Computed values

| compound | symmetry | theory | result |
|---|---|---|---|
| C10H8N2O2S | P-1, No. 2 | r²SCAN+rVV10 shifted to the HSE06 gap | zero-frequency electronic refractive index 1.87; optical dielectric constant 3.49; refractive index n (λ = 589 nm) 1.94; long-wavelength refractive-index anisotropy 0.515; birefringence at 589 nm 0.603; reciprocal dispersive power 17 |
| Y2MgRh2 | C2/c, No. 15 | r²SCAN | imaginary part of the interband dielectric function at 3 eV 16; imaginary part of the interband dielectric function at 5 eV 6.4 |
| Y2NiGe4 | Amm2, No. 38 | r²SCAN | bulk elastic modulus 90 GPa |
| TlCdVBr6 | C2 | r²SCAN+U+rVV10 | electron effective mass at 20° from the normal to the bc plane 4.0 m₀; electron m* at 20° relative to the c axis 11 m₀; effective mass of electrons along the crystallographic b axis 14 m₀ |
| K4Pu3HfTe8 | R-3m | r²SCAN+rVV10 | hafnium electric field gradient (Vzz) -1.73 ×10²¹ V/m²; electric field gradient asymmetry η at the hafnium nucleus 0.00; abs(CQ) for Hf 141 MHz; highest Hf NQR frequency 30.2 MHz |
| Ge3MoF9 | Cc | r²SCAN+U | conduction-band effective mass at 14° from the a axis 1.1 m₀; effective mass of electrons along the crystallographic b axis 2.1 m₀; electron m* at 14° relative to the a–b plane normal 3.2 m₀ |
| Sc6ZnSb2 | P-62m, No. 189 | r²SCAN | Sc 3d PDOS per atom integrated over occupied states 1.9; Sc 3d-band center vs. EF (occupied states) -1.52 eV; Zn 3d PDOS per atom integrated over occupied states 9.9; Zn 3d-band center vs. EF (occupied states) -7.11 eV; Sb 5s PDOS per atom integrated over occupied states 1.6; Sb 5s-band center vs. EF (occupied states) -10.20 eV |
| V5P6O24Te | P1, No. 1 | r²SCAN+U | magnetization 0.080 T; P(EF) 100 % |
| SrTeSe2 | Pm, No. 6 | HSE06 | calculated electronic band gap 1.42 eV |
| K2TlBSe3 | P2_1/m, No. 11 | r²SCAN+rVV10 | K 3p PDOS per atom integrated over occupied states 6.0; barycentre of the filled part of the K 3p band referenced to the valence band edge Ev -13.60 eV; Tl 6s PDOS per atom integrated over occupied states 1.9; barycentre of the filled part of the Tl 6s band referenced to the valence band edge Ev -4.36 eV; Tl 6p PDOS per atom integrated over occupied states 1.1; B 2p PDOS per atom integrated over occupied states 2.3 |
| KPdCmO3 | C2/m, No. 12 | r²SCAN | largest on-site spin moment (sphere-integrated) 6.35 μB |
| Fr2RbAsCl6 | Fm-3m, No. 225 | r²SCAN+rVV10 | shortest As–Cl distance 2.49 Å; shortest Rb–Cl distance 3.04 Å; shortest Fr–Cl distance 3.92 Å |
| MnAuI6 | C2/m, No. 12 | r²SCAN+U+rVV10 | magnetization 0.15 T; P(EF) 77 % |
| Al(OH)2Br·2H2O | C2/c, No. 15 | HSE06 | calculated electronic band gap 6.30 eV |
| Au2Zn3Al | Cmcm | r²SCAN | unscreened plasma energy of the conduction electrons 5.40 eV; minimum principal-axis bare plasma energy ħω_p,min 3.99 eV; energy of the lowest-lying plasmon 12.57 eV; LSPR quality factor −ε′/ε″ (λ = 633 nm) 0.08; absorptance averaged over the solar spectrum in the opaque limit 37 %; luminous transmittance T_lum for a 10 nm thin film 24 % |
| MgAl2Si6O16 | P1, No. 1 | r²SCAN | mean atomic volume 13.8 Å3/atom |
| NaLiGe2Cl6 | R3, No. 146 | r²SCAN+rVV10 | calculated electronic band gap 3.97 eV |
| Mg2In2Ga15 | R-3m, No. 166 | r²SCAN | Ga 4p PDOS per atom integrated over occupied states 2.0; Ga 4p-band center vs. EF (occupied states) -3.87 eV |
| Nb2V4Ge3C3 | C2/c, No. 15 | r²SCAN | DOS at EF 0.51 per eV per atom |
| RaLa2MnS5 | I4/mcm, No. 140 | r²SCAN+rVV10 | Mn-projected spin moment magnitude from a calculation with spin-orbit coupling 3.99 μB |
| MgHfSe3 | Cmc2_1, No. 36 | r²SCAN+rVV10 | b-axis hole effective mass 0.46 m₀; mh* (∥ c) 0.86 m₀; a-axis hole effective mass 1.6 m₀ |
| Sr5Ga2Ge | I4/mcm | r²SCAN | shear elastic modulus 15.2 GPa; E-modulus 38.7 GPa; Poisson ratio 0.27; ρ_calc 3.96 g/cm³; bulk modulus of elasticity 28.2 GPa; universal anisotropy index (5G_V/GR + KV/KR − 6) 0.85 |
| Hf5Cu3 | P4/mmm, No. 123 | r²SCAN | total magnetic moment per atom 0.05 μ_B/atom |
| Cu2Pt3O8 | P-1 | HSE06 | calculated direct band gap 2.40 eV; calculated E_gap with SO coupling 2.27 eV |